Calculated properties

At the r2SCAN on HSE06 geometries level, a substitutional fluorine impurity at the carbon site next to a substitutional arsenic impurity at the silicon site in 4H-SiC (P6$_3$mc) (4H polytype, charge +1, spin 1/2, on the hexagonal site of Si and the quasi-cubic site of C, about C1 symmetry, nucleus: F with 2 Si at 1.77 Å, part of the defect, 2.59 Å from the atom with the most spin) (remark: in a test radical the isotropic part was over 25% off the all-electron value) shows an isotropic ¹⁹F hyperfine coupling a of 409 MHz and an axial ¹⁹F hyperfine coupling b (A∥ = a + 2b) of 38.5 MHz.
According to PBEsol on HSE06 geometries, interstitial fluorine next to a substitutional indium impurity at the gallium site in GaN (charge 0, spin 1/2, about C1 symmetry, nucleus: F with 2 Ga at 1.86 to 2.01 Å, part of the defect, 2.19 Å from the atom with the most spin) (remark: this charge is never the stable one; in a test radical the isotropic part was over 25% off the all-electron value) has an isotropic ¹⁹F hyperfine coupling a of 204 MHz and an axial ¹⁹F hyperfine coupling b (A∥ = a + 2b) of 154 MHz.
At the r2SCAN on HSE06 geometries level, F on O's site next to F on O's site in HfZrO4 (Pc) (polar orthorhombic phase, Hf and Zr in alternate (001) planes, charge +1, spin 1/2, on the O site with 1 Hf and 2 Zr at a mean 2.11 Å and the O site with 2 Hf and 1 Zr at a mean 2.11 Å, about C1 symmetry, nucleus: F with 2 Hf at 2.14 to 2.28 Å and 1 Zr at 2.33 Å, part of the defect, 2.33 Å from the atom with the most spin) (remark: this charge is never the stable one; in a test radical the isotropic part was over 25% off the all-electron value) shows an isotropic ¹⁹F hyperfine coupling a of 16.6 MHz and an axial ¹⁹F hyperfine coupling b (A∥ = a + 2b) of 3.53 MHz.
According to HSE, a substitutional fluorine impurity at the oxygen site next to a substitutional calcium impurity at the yttrium site in cubic Y$_2$O$_3$ (Ia$\bar{3}$) (charge -1, spin 1/2, on the Y site with 6 O at a mean 2.28 Å, about C1 symmetry, nucleus: F with 1 Ca at 2.30 Å and 3 Y at 2.34 to 2.42 Å, part of the defect, 2.34 Å from the atom with the most spin) (remark: in a test radical the isotropic part was over 25% off the all-electron value) has an isotropic ¹⁹F hyperfine coupling a of 205 MHz and an axial ¹⁹F hyperfine coupling b (A∥ = a + 2b) of 30.4 MHz.